According to r²SCAN with semicore states, an In atom (bonded to 6 O at 2.10 to 2.57 Å) in amorphous In-Zn oxide (In:Zn = 1:3) (defect-free, quenched sample 1) (remark: such values missed their lab check, which had only other elements; a learned potential made the glass) has a C_Q (e²qQ/h) of ¹¹⁵In of 275 MHz. At the PBE0-D3(BJ)//ωB97X-D3(BJ) level, the BCl + O⁻ channel of DEA to gaseous BOCl (remark: not checked against measurements) shows a thermochemical onset at 0 K of 6.88 eV. According to CCSD(T)//PBE0-D3(BJ), the gas-phase reaction MoCl3(OH)2 → MoCl3(OH) + OH (remark: not checked against measurements) has a reaction enthalpy for bond cleavage at 298 K of 279.2 kJ mol⁻¹. According to ωB97M-V//ωB97X-D3(BJ), the gas-phase ion-pair formation e⁻ + Ru(EtCp)Me(CO) → Ru(EtCp)Me⁻ + CO⁺ + e⁻ (remark: not checked against measurements; a ground state's spin is unsure) has a thermochemical onset at 0 K of 15.61 eV. According to DFT (r2SCAN), diffusion of F along the Σ3 (111) symmetric tilt grain boundary with a [1-10] tilt axis in bcc Mo (remark: this method missed its lab check) has a Q along [1-10] (formation + migration) of 0.81 eV, a Q along [11-2] (formation + migration) of 0.81 eV, an activation energy difference relative to bulk diffusion, along the easiest direction of 0.24 eV and a lowest grain-boundary diffusion activation energy relative to bulk, including the segregation energy of -2.19 eV. At the HSE06-D3(BJ) on r²SCAN+rVV10 geometries level, a single CH4 molecule on pristine unsupported hexagonal BL SiO2 (remark: r2SCAN+rVV10 missed its lab check on the few such cases measured; partly strain, at r2SCAN+rVV10's lattice constant) shows an energy of the penetration transition state with respect to the free gas of 1.90 eV, a permeation barrier from the physisorbed state of 2.04 eV and a barrier from the energy minimum inside the pore to the highest point along the translocation pathway of 1.46 eV. At the binary-encounter-Bethe (BEB) theory on Hartree-Fock orbitals with an ωB97M-V threshold level, gaseous Pt(CO)3 (name: tricarbonylplatinum) (remark: not checked against measurements; Hartree-Fock's electronic state may differ from DFT's) shows an electron-impact total ionization cross section (TICS) at 10 eV of 0.163 Å², an electron-impact total ionization cross section (TICS) at 12 eV of 0.697 Å², an electron-impact total ionization cross section (TICS) at 15 eV of 1.88 Å², an electron-impact total ionization cross section (TICS) at 20 eV of 3.88 Å², an electron-impact total ionization cross section (TICS) at 30 eV of 7.98 Å² and an electron-impact total ionization cross section (TICS) at 50 eV of 11.8 Å². At the DFT-PBEsol level, w-GaN:Lu with Lu at 8.33% of cation sites ((0001)-oriented film at +3% biaxial strain, single Ga44Lu4N48 special quasirandom structure) (remark: not checked against measurements) shows a vL along c at constant D of 6.82 km/s. At the r²SCAN+rVV10 level, a 3-monolayer-thick WSe2 film stacked AbA/BcB/AbA (notation starts at the bottom, capitals mark anions, charge added by symmetric dual gating, carriers thermalized at 300 K, structure kept fixed, step is the potential change from the lower vacuum to the upper, each extrapolated to the plane centered between the outermost atoms) (remark: this method missed its lab check) shows an electrostatic potential difference across the stack at an electron concentration of 3×10¹³ cm⁻² of 0.0 mV. At the rev-vdW-DF2 level, an ordered monolayer of the thiol C12H26S (R-SH → RS* + ½ H2, R = dodecyl) on adsorbate-free Ir(111) surface (1-molecule cell, 3.93 molecules/nm²) shows a tail gauche bond count of 0 per cell, an average number of bonds to the surface of 3 per molecule and a mean molecule–substrate sulfur–iridium bond distance of 2.56 Å. At the rev-vdW-DF2 level, the elementary step Ta(CH3O)3* + * → Ta(CH3O)2* + CH3O* on Al-terminated Al3Ta(110) (remark: this method missed its lab check) shows an energy barrier for the surface reaction from the adsorbed initial state of 0.73 eV. At the PBE0-D3(BJ)//ωB97X-D3(BJ) level, the gas-phase dissociative ionization e⁻ + [LiI]2 → LiI⁺ + LiI + 2 e⁻ (remark: not checked against measurements) shows a thermochemical onset at 0 K of 10.20 eV. According to harmonic transition-state theory on r²SCAN+rVV10//rev-vdW-DF2, the reaction SiF2I2* → SiF2I* + I* on Ni/Si-terminated NiSi(111) (remark: the same calculation in rev-vdW-DF2 missed its lab check on barriers) has a base-10 logarithm of the forward reaction rate constant in s⁻¹ at 200 °C of 9.8, a base-10 logarithm of the forward reaction rate constant in s⁻¹ at 300 °C of 10.4, a base-10 logarithm of the forward reaction rate constant in s⁻¹ at 400 °C of 10.8, a common logarithm of the rate constant of the back reaction in s⁻¹ per site, at 300 °C and unit coverages of -6.0 and a log10 of the reactive sticking probability at 300 °C of -1.6. At the PBE0-D3(BJ)/SMD//B3LYP-D4 level, Ge-Ge bond cleavage by HF in the germanium cluster model GeH(OH)2-GeH3 in water (extra explicit waters: 3, etchant: 1 M, mechanism: associative) (remark: this method missed its lab check) shows a relative Gibbs energy of the pre-reactive complex (25 °C, separated reactants as zero) of 15.5 kJ mol⁻¹, a ΔG of the first intermediate (adduct) vs. separated reactants at 25 °C of 57.5 kJ mol⁻¹, a Gibbs free energy ΔG at 25 °C of the second transition state, in which the Ge–Ge bond breaks, referenced to infinitely separated reactants of 139.6 kJ mol⁻¹, a Gibbs energy of the 2nd intermediate with respect to the infinitely separated reactants at 25 °C (bond ruptured, new group attached to the centre) of 130.2 kJ mol⁻¹ and a relative Gibbs energy of the post-reaction complex (25 °C, separated reactants as zero) of 12.8 kJ mol⁻¹. At the hybrid DFT (HSE06) level, a N_{i} center in monoclinic HfO2 (μ_tot(q = +3) = 0 μB, μ_tot(q = +2) = 1 μB) (remark: from an extrapolated curve; such barriers missed their lab check, and real ones can be far lower) shows a classical barrier for electron capture at charge state +3 (configuration-coordinate diagram) of 2.23 eV. According to RPBE at r²SCAN's lattice, B on C's site next to interstitial H in 4H-SiC (P63mc) (4H polytype, charge 0, Cs symmetry) has a hydrogen–boron bond distance in the defect center of 1.197 Å. At the r²SCAN+rVV10 level, the reaction [I]* + HfCp(NMe2)3 → NMe2* + [I]Hf(C5H5)(NMe2)2 (HfCp(NMe2)3 = (cyclopentadienyl)tris(dimethylamido)hafnium) at a full inhibitor layer of iodoethane (bound by EtI → C2H5* + I*; 2.7 per nm²) on Cu(111) (clean surface) (surface cell area 1.48 nm²) (remark: not checked against measurements) shows a reaction energy between isolated reactants and isolated products of 1.16 eV. At the B2GP-PLYP-D3(BJ)//ωB97X-D3(BJ) level, the gas-phase dissociation HNiPr2 → NiPr2 + H (parent molecule: diisopropylamine) (remark: not checked against measurements) shows a bond dissociation energy (BDE) at 0 K of 3.89 eV. At the ωB97X-D3(BJ) level, the gas-phase ligand exchange InCl3 + AlH3 → InHCl2 + AlH2Cl shows a ΔS_rxn at 298 K and 1 bar of 21.7 J/(mol K) and a ZPE contribution to the enthalpy of reaction of 2.7 kJ mol⁻¹. At the HSE06 on r²SCAN geometries level, an O atom (neighbours Zn at 1.89 Å (which has 4 O), Zn at 1.96 Å (4 O), In at 2.05 Å (4 O), In at 2.62 Å (6 O); 1.84 Å from the defect) at an O vacancy (charge +2; the missing O was bonded to 2 In, 1 Ga and 1 Zn; nearest metals Zn at 2.0 Å, In at 2.2 Å, Ga at 2.3 Å, In at 2.6 Å and Zn at 3.1 Å) in amorphous In-Ga-Zn oxide (In:Ga:Zn = 4:2:3) (remark: such values missed their lab check; a learned potential made the glass) shows a ¹⁷O quadrupole coupling C_Q (eQV_zz/h) of 3.25 MHz and an asymmetry parameter η of the electric field gradient tensor of 0.69. According to self-consistent HSE06 on r²SCAN+rVV10 geometries, a polar orthorhombic Hf0.5Zr0.5O2(001) thin film (space group Pca2_1) with silicon-terminated CoSi2(001) top and bottom electrodes shorted together (8 cation layers thick, ordered alloy, fluorite-type CoSi2 strained to match the film, abrupt interfaces, single domain, polarization referenced to cubic fluorite) (remark: not checked against measurements; the electrode is strained by up to 5.1%; a hybrid is unreliable in the metal) has a through-thickness electric field in the film (positive along P, negative against it) of -0.6 MV/cm. At the DFT-PBEsol level, P42/nmc tetragonal Hf0.25Zr0.75O2, Y on 12.5% of cation sites, compensating O vacancies on 3.12% of O sites (fully relaxed Zr21Hf7Y4O62 supercell, one special quasi-random structure) (remark: not checked against measurements; the tetragonal cell is distorted, and is tetragonal only on average) shows an average high-frequency dielectric constant ε∞ of 5.30. At the r²SCAN+rVV10 with PBEsol's Born charges and ε∞ level, La-doped rutile TiO2 with 2 La replacing Ti and 1 O vacancy per 8 formula units ((101) film with in-plane lattice fixed to MoO2, most favorable arrangement found, P1 symmetry, in the ideal rutile frame, one domain, fixed-cell response at 0 K) (remark: this method missed its lab check; the rutile cell is probably only metastable; the rutile cell is partly reconstructed; for one orientation of the dopants; undoped rutile TiO2 comes out much too soft) shows a Tr(ε_static)/3 of 23.2, a static dielectric constant εs normal to the film plane of 30.6, a static κ along the a axis of 21.5, a total (electronic + ionic) dielectric constant along b of 20.3 and a static permittivity εc of 27.6. At the PBE0-D3(BJ)//ωB97X-D3(BJ) level, the gas-phase dissociation Ru(C2Me2)(CO)4 → Ru(C2Me2)(CO)3 + CO (C2Me2: 2-butyne) (remark: not checked against measurements) shows a bond dissociation energy (BDE) at 0 K of 0.93 eV.